| Formula | Space group | System | Method | Result |
|---|---|---|---|---|
| 1T-titanium(IV) sulfide | P-3m1 | vanadium dopant on a Ti site, 1 in every 9 substituted | r2SCAN+D3(BJ) | lattice constant a 3.387 Å; c-axis lattice parameter 5.699 Å; average of the 6 shortest interatomic distances from the doping site 2.380 Å; atomic volume change ΔΩ/Ω_0 -0.935 % |
| Y8PTe4Se3 | R-3m | neutral Te-on-Y antisite (next to 3 Se and 3 Te), 32-atom cell | DFT-PBEsol | average DOS within approximately ±0.4 eV of the Fermi level 0.375 states/eV per atom |